First-principles data

crystal & space group & case & theory & remark & result \\
\hline
bare (11-20) face of 4H-SiC & - & C atom (in C5H7O2; bonded to H and 2 C, and to C of the surface) of reacted acetylacetone (enol) (split into C5H7O2 (on C and Si) and H (on C)), coverage 0.93 per nm² & PBEsol ΔSCF on r2SCAN+rVV10 geometries & not checked against measurements; other products may be lower & core-level C 1s binding-energy shift (relative to C bonded to H and 2 C in gaseous Hacac) -0.38 eV \\
a-HfO2 (6.7 F/nm²) & - & C atom (bonded to H, 2 C and Ru; one of 7 alike) of intact adsorbed Ru(EtCp)2, coverage 0.84 per nm² & PBEsol ΔSCF on r2SCAN+rVV10 geometries & not checked against measurements; one small patch, and a learned potential made the glass; the surface is metastable, as it has a lower form & core-level C 1s binding-energy shift (relative to C bonded to H, 2 C and Ru in gaseous Ru(EtCp)2, a mean over 7 such atoms) 0.17 eV \\
h-boron nitride & - & hydrogen–carbon defect pair (H_i–C_N), at the measured lattice, charge 0, atom: C with 1 H at 1.11 Å and 3 B at 1.52 Å, part of the defect & r2SCAN ΔSCF & such values missed their lab check & core-level C 1s binding-energy shift (relative to C on N's site at charge -1) 3.07 eV; initial-state part of the C 1s shift (relative to C on N's site at charge -1) 2.61 eV; final-state (screening) part of the C 1s shift (relative to C on N's site at charge -1) 0.46 eV \\
hydroxylated α-Al2O3 (0001) facet with bridge-bonded OH at a surface concentration of 15.3/nm² & - & C atom (bonded to O and 2 C; one of 6 alike) of intact adsorbed In(acac)3, coverage 0.73 per nm² & r2SCAN ΔSCF on r2SCAN+rVV10 geometries & not checked against measurements; less sure, as electrons probably drifted into a level that the hole pulls down & core-level C 1s binding-energy shift (relative to C bonded to O and 2 C in gaseous In(acac)3) -0.87 eV; final-state (screening) part of the C 1s shift (relative to C bonded to O and 2 C in gaseous In(acac)3) -0.82 eV \\
Ru(0001)-p(2×2)-O (θ = 1/4, hcp sites) & - & C atom (bonded to 3 H and C) of intact adsorbed Si(nPr)(OMe)3, coverage 0.57 per nm² & RPBE ΔSCF on r2SCAN+rVV10 geometries & not checked against measurements & core-level C 1s binding-energy shift (relative to C bonded to 3 H and C in gaseous Si(nPr)(OMe)3, after adding the adsorbate-free surface's work function) -0.76 eV \\
SiO2(0001) (α-quartz, 9.7 geminal silanols/nm²) & - & C atom (in C6H20AlN3; bonded to 3 H and N; C-N 1.45 Å) of reacted Al(NMe2)3 (turned into C6H20AlN3 (with H2 from the slab, on O)), coverage 0.70 per nm² & r2SCAN ΔSCF on r2SCAN+rVV10 geometries & not checked against measurements; other products may be lower & core-level C 1s binding-energy shift (relative to C bonded to 3 H and N in gaseous Al(NMe2)3) 0.13 eV; initial-state part of the C 1s shift (relative to C bonded to 3 H and N in gaseous Al(NMe2)3) 0.81 eV; final-state (screening) part of the C 1s shift (relative to C bonded to 3 H and N in gaseous Al(NMe2)3) -0.68 eV \\
amorphous InGaZnO4 surface at a coverage of 6.9 OH per nm² & - & C atom (bonded to 3 H and In; C-In 2.18 Å) of intact adsorbed (3-dimethylaminopropyl)dimethylindium, coverage 0.86 per nm² & HSE06 ΔSCF on r2SCAN+rVV10 geometries & not checked against measurements; one small patch, and a learned potential made the glass; the surface is metastable, as it has a lower form; partly dissociated, with a bond stretched by over 18%; a bond of the surface opens & core-level C 1s binding-energy shift (relative to C bonded to 3 H and In in gaseous InMe2(dmp)) -0.59 eV \\
bare Pt(111) slab & - & C atom (in C2H5; bonded to 2 H and C, and to Pt of the surface; one of 2 alike) of reacted GaEt3 (split into C2H5Ga (on Pt) and 2 × C2H5 (on Pt)), coverage 0.94 per nm² & r2SCAN ΔSCF on r2SCAN+rVV10 geometries & not checked against measurements; other products may be lower & core-level C 1s binding-energy shift (relative to C bonded to 2 H, C and Ga in gaseous GaEt3, after adding the adsorbate-free surface's work function) -0.43 eV; initial-state part of the C 1s shift (relative to C bonded to 2 H, C and Ga in gaseous GaEt3, after adding the adsorbate-free surface's work function) 2.23 eV; final-state (screening) part of the C 1s shift (relative to C bonded to 2 H, C and Ga in gaseous GaEt3, after adding the adsorbate-free surface's work function) -2.66 eV \\
bare Co(0001) slab & - & C atom (in C7H10Pt; bonded to H, 2 C and Pt) of reacted Pt(MeCp)Me3 (split into C7H10Pt (on Co) and 2 × CH3 (on Co)), coverage 1.19 per nm² & PBEsol ΔSCF on r2SCAN+rVV10 geometries & not checked against measurements; other products may be lower & core-level C 1s binding-energy shift (relative to C bonded to H, 2 C and Pt in gaseous Pt(MeCp)Me3, C-C 1.43 Å, C-Pt 2.33 Å, after adding the adsorbate-free surface's work function) -0.71 eV \\
(2×1)-reconstructed Si(100) surface with each dimer atom capped by one H & - & C atom (in C4H10O2Sb; bonded to 2 H, O and C; one of 2 alike) of the adsorbed product of the step Si-H* + Sb(OEt)3 → Si-Sb(OEt)2* + EtOH, coverage 0.85 per nm² & PBEsol ΔSCF on r2SCAN+rVV10 geometries & not checked against measurements; the product may have lower forms; less sure, as electrons probably drifted into a level that the hole pulls down & core-level C 1s binding-energy shift (relative to C bonded to 2 H, O and C in gaseous Sb(OEt)3) -1.20 eV \\
OH-terminated m-ZrO2(001) (7.5 bridging OH nm⁻²) & - & C atom (in C8H26HfN4; bonded to 3 H and N; one of 8 alike) of reacted Hf(NMe2)4 (turned into C8H26HfN4 (with H2 from the slab, on O)), coverage 0.93 per nm² & HSE06 ΔSCF on r2SCAN+rVV10 geometries & not checked against measurements; other products may be lower & core-level C 1s binding-energy shift (relative to C bonded to 3 H and N in gaseous Hf(NMe2)4, a mean over 8 such atoms) -0.04 eV \\
surface-hydroxylated bixbyite-structured In2O3(111) bearing 3.4 bridge-bonded OH per nm² & - & C atom (in C5HF6O2; bonded to O and 2 C; one of 2 alike) of reacted hexafluoroacetylacetone (enol) (split into C5HF6O2 (on In) and H (on O)), coverage 0.56 per nm² & r2SCAN ΔSCF on r2SCAN+rVV10 geometries & not checked against measurements; other products may be lower; less sure, as electrons probably drifted into a level that the hole pulls down & core-level C 1s binding-energy shift (relative to C bonded to O and 2 C in gaseous Hhfac, a mean over 2 such atoms) -2.61 eV; final-state (screening) part of the C 1s shift (relative to C bonded to O and 2 C in gaseous Hhfac, a mean over 2 such atoms) -1.76 eV \\
Ir(111) slab with a p(2×2) array of O adatoms in threefold fcc positions (¼ monolayer) & - & C atom (bonded to 3 H and Si) of intact adsorbed SiMeCl3, coverage 0.98 per nm² & r2SCAN ΔSCF on r2SCAN+rVV10 geometries & not checked against measurements; at best metastable, as a reacted form is lower & core-level C 1s binding-energy shift (relative to C bonded to 3 H and Si in gaseous SiMeCl3, after adding the adsorbate-free surface's work function) -0.84 eV; initial-state part of the C 1s shift (relative to C bonded to 3 H and Si in gaseous SiMeCl3, after adding the adsorbate-free surface's work function) 0.64 eV; final-state (screening) part of the C 1s shift (relative to C bonded to 3 H and Si in gaseous SiMeCl3, after adding the adsorbate-free surface's work function) -1.48 eV \\
nitrided SiO2 on the (0001) and (000-1) faces of 4H-SiC & - & C atom (bonded to 4 Si at 1.83 to 1.90 Å; 2.2 Å from the defect's centre; 4.0 Å into the 4H-SiC from the interface at the Si face (0001) of 4H-SiC) at interstitial H (charge -1; 2.5 Å into the 4H-SiC from the interface at the Si face (0001) of 4H-SiC) in a stack & HSE06 ΔSCF & atoms' shifts narrowly missed their lab check; one small model of the interface & core-level C 1s binding-energy shift (relative to the same atom without the defect) -0.75 eV \\
β-Si3N4 (10-10) surface without adsorbates & - & C atom (bonded to 3 H and Si; C-Si 1.87 Å) of intact adsorbed SiMe3(NMe2), coverage 0.76 per nm² & HSE06 ΔSCF on r2SCAN+rVV10 geometries & not checked against measurements; a bond of the surface opens & core-level C 1s binding-energy shift (relative to C bonded to 3 H and Si in gaseous SiMe3(NMe2)) 1.17 eV \\
hydroxylated anatase TiO2(001), with 4.7 terminal OH per nm² & - & C atom (in C9H21O6Ti; bonded to H, O and 2 C; one of 2 alike) of the adsorbed product of the step O-Ti(OiPr)3* + O3 → O-Ti(OiPr)2(OCMe2-OOOH)* (earlier: Ti(OiPr)4 binds at O-H and loses OiPr as iPrOH), coverage 0.78 per nm² & PBEsol ΔSCF on r2SCAN+rVV10 geometries & not checked against measurements; the real surface's full reconstruction is left out; the product may have lower forms & core-level C 1s binding-energy shift (relative to C bonded to H, O and 2 C in gaseous Ti(OiPr)4) -0.45 eV \\
bare (10-10) facet of hexagonal wurtzite ZnO & - & C atom (in C4H12HfN2; bonded to 3 H and N; C-N 1.46 Å) of the adsorbed product of the step Hf(NMe2)3* → Hf(NMe2)2* + NMe2* (earlier: Hf(NMe2)4 dissociates at its bond to NMe2), coverage 0.75 per nm² & r2SCAN ΔSCF on r2SCAN+rVV10 geometries & not checked against measurements; bonds had lengthened beforehand, which the equation doesn't show; the product may have lower forms & core-level C 1s binding-energy shift (relative to C bonded to 3 H and N in gaseous Hf(NMe2)4, a mean over 8 such atoms) 0.24 eV; initial-state part of the C 1s shift (relative to C bonded to 3 H and N in gaseous Hf(NMe2)4, a mean over 8 such atoms) 1.51 eV; final-state (screening) part of the C 1s shift (relative to C bonded to 3 H and N in gaseous Hf(NMe2)4, a mean over 8 such atoms) -1.27 eV \\
cubic boron monoarsenide & F-43m, no. 216 & carbon–carbon defect pair (C_As–C_As), charge 0, atom: C with 4 B at 1.59 to 1.79 Å, part of the defect & PBEsol ΔSCF on r2SCAN geometries & such values missed their lab check; one k-point can split like atoms by about 0.3 eV & core-level C 1s binding-energy shift (relative to C on As's site at charge -1) 0.50 eV \\
bare Mo(110) slab & - & C atom (bonded to H, 2 C and Mo; one of 4 alike) of intact adsorbed Mo(C6H6)2, coverage 0.89 per nm² & PBEsol ΔSCF on r2SCAN+rVV10 geometries & not checked against measurements; partly dissociated, with a bond stretched by over 18% & core-level C 1s binding-energy shift (relative to C bonded to H, 2 C and Mo in gaseous Mo(C6H6)2, after adding the adsorbate-free surface's work function) -1.20 eV \\
clean AlN(10-10) & - & C atom (bonded to H and 2 C, and to Al of the surface; C-C 1.41 to 1.48 Å, C-surface Al 2.31 Å) of adsorbed Pt(MeCp)Me3 (with a ligand detached from its metal), coverage 1.08 per nm² & PBEsol ΔSCF on r2SCAN+rVV10 geometries & not checked against measurements; partly dissociated, with a bond stretched by over 18% & core-level C 1s binding-energy shift (relative to C bonded to H, 2 C and Pt in gaseous Pt(MeCp)Me3, 1.42, 1.43 and 2.33 Å from its heavy neighbours) -0.78 eV \\
clean TiN(100) & - & C atom (bonded to 3 H and Si; one of 2 alike) of intact adsorbed SiMe2Cl2, coverage 0.86 per nm² & PBEsol ΔSCF on r2SCAN+rVV10 geometries & not checked against measurements; partly dissociated, with a bond stretched by over 18%; at best metastable, as a reacted form is lower & core-level C 1s binding-energy shift (relative to C bonded to 3 H and Si in gaseous SiMe2Cl2, after adding the adsorbate-free surface's work function) -2.71 eV \\
clean GaN(10-10) & - & C atom (in C2H5; bonded to 2 H and C, and to Ga of the surface; one of 2 alike) of reacted AlEt3 (split into C2H5Al (on Ga and N) and 2 × C2H5 (on Ga)), coverage 1.01 per nm² & r2SCAN ΔSCF on r2SCAN+rVV10 geometries & not checked against measurements; other products may be lower & core-level C 1s binding-energy shift (relative to C bonded to 2 H, C and Al in gaseous AlEt3) -0.75 eV; initial-state part of the C 1s shift (relative to C bonded to 2 H, C and Al in gaseous AlEt3) 0.90 eV; final-state (screening) part of the C 1s shift (relative to C bonded to 2 H, C and Al in gaseous AlEt3) -1.65 eV \\
Si0.5Ge0.5(100)-(2×1), with one H on each dimer atom & - & C atom (in C12H15Ru; bonded to H, 2 C and Ru; one of 7 alike) of reacted (benzene)(1,3-cyclohexadiene)ruthenium (turned into C12H15Ru (with H from the slab, on Si)), coverage 0.82 per nm² & HSE06 ΔSCF on r2SCAN+rVV10 geometries & not checked against measurements; one random arrangement of the alloy; other products may be lower & core-level C 1s binding-energy shift (relative to C bonded to H, 2 C and Ru in gaseous Ru(C6H6)(chd), a weighted mean over 10 such atoms) -0.46 eV \\
bare W(110) slab & - & C atom (in C12H30MoN4; bonded to 3 H and C; one of 6 alike) of reacted Mo(NtBu)2(NMe2)2 (split into C10H24MoN3 (on W) and C2H6N (on W)), coverage 0.67 per nm² & RPBE ΔSCF on r2SCAN+rVV10 geometries & not checked against measurements; other products may be lower & core-level C 1s binding-energy shift (relative to C bonded to 3 H and C in gaseous Mo(NtBu)2(NMe2)2, after adding the adsorbate-free surface's work function) -0.80 eV \\
fluorinated bixbyite Y2O3(111) surface (3.1 bridging F/nm²) & - & C atom (in C5HF6O2; bonded to 3 F and C; C-F 1.33 to 1.38 Å, C-C 1.53 Å) of reacted hexafluoroacetylacetone (enol) (split into C5HF6O2 (on Y) and H (on O)), coverage 0.52 per nm² & r2SCAN ΔSCF on r2SCAN+rVV10 geometries & not checked against measurements; other products may be lower; less sure, as electrons probably drifted into a level that the hole pulls down & core-level C 1s binding-energy shift (relative to C bonded to 3 F and C in gaseous Hhfac, 1.32, 1.34, 1.35 and 1.54 Å from its heavy neighbours) -1.04 eV; final-state (screening) part of the C 1s shift (relative to C bonded to 3 F and C in gaseous Hhfac, 1.32, 1.34, 1.35 and 1.54 Å from its heavy neighbours) -1.13 eV \\
bare, distorted (100) surface of cubic TaN & - & C atom (in C5H7O; bonded to 3 H and C; one of 2 alike) of reacted acetylacetone (enol) (split into C5H7O (on Ta) and OH (on Ta)), coverage 0.65 per nm² & RPBE ΔSCF on r2SCAN+rVV10 geometries & not checked against measurements; the thin slab distorts; the surface is metastable, as it has a lower form; the slab is probably too thin, so it may be 0.4 eV off; other products may be lower & core-level C 1s binding-energy shift (relative to C bonded to 3 H and C in gaseous Hacac, a mean over 2 such atoms, after adding the adsorbate-free surface's work function) -3.02 eV \\
clean GaAs(110) & - & C atom (in C2H6Al; bonded to 3 H and Al; C-Al 1.97 Å) of the adsorbed product of the step AlMe3 → AlMe2* + Me*, coverage 0.74 per nm² & r2SCAN ΔSCF on r2SCAN+rVV10 geometries & not checked against measurements; the product may have lower forms & core-level C 1s binding-energy shift (relative to C bonded to 3 H and Al in gaseous AlMe3) -1.09 eV; initial-state part of the C 1s shift (relative to C bonded to 3 H and Al in gaseous AlMe3) 0.98 eV; final-state (screening) part of the C 1s shift (relative to C bonded to 3 H and Al in gaseous AlMe3) -2.07 eV \\
β-Ga2O3 (010) surface without adsorbates & - & C atom (in C4H12N2Si; bonded to 3 H and N; C-N 1.49 Å; one of 3 alike) of reacted SiH(NMe2)3 (split into C4H12N2Si (on Ga and O), H (on Ga) and C2H6N (on Ga)), coverage 0.73 per nm² & HSE06 ΔSCF on r2SCAN+rVV10 geometries & not checked against measurements; the surface is metastable, as it has a lower form; other products may be lower & core-level C 1s binding-energy shift (relative to C bonded to 3 H and N in gaseous SiH(NMe2)3) 0.29 eV \\
bare Ge(100) slab with p(2×2) dimer buckling & - & C atom (in C2H5; bonded to 3 H and C) of reacted GaEt3 (split into C4H10Ga (on Ge) and C2H5 (on Ge)), coverage 0.78 per nm² & HSE06 ΔSCF on r2SCAN+rVV10 geometries & not checked against measurements; other products may be lower & core-level C 1s binding-energy shift (relative to C bonded to 3 H and C in gaseous GaEt3) -0.97 eV \\